With mBEEF, we obtain for CdZn2SSe2 in #119 an electron effective mass of 0.15 m0.